First-principles data

crystal & system & method & remark & result \\
\hline
P* adlayer on a tetragonal MoSi$_2$(110) slab (Mo/Si termination) & 1.25 nm² cell & rev-vdW-DF2 & not checked against measurements; at best metastable in rev-vdW-DF2 & mean formation energy per adsorbate (16.8 per nm², against PH3(g) and H2(g)) -0.39 eV \\
layer of atomic bromine adsorbed on silicon-terminated HfSi(210) (cell axes ordered b < c < a) & 1.07 nm² cell & optB88-vdW//rev-vdW-DF2 & not checked against measurements; at best metastable in rev-vdW-DF2; may be far too high, as forms that rebuild the surface were set aside & mean formation energy per adsorbate (11.2 per nm², against Br2(g)) -1.25 eV \\